Simulation summary

| crystal | symmetry | case | theory | result |
|---|---|---|---|---|
| BaGa2TiO6 | R3m, No. 160 | spin polarization neglected | r2SCAN | formation energy -2.73 eV/atom |
| SrCu2RhN3 | P-1, No. 2 | - | r2SCAN | density 5.89 g/cm³; energy above competing phases 47 meV/atom; cohesive energy 4.44 eV/atom; states at Fermi level 0.26 per eV per atom |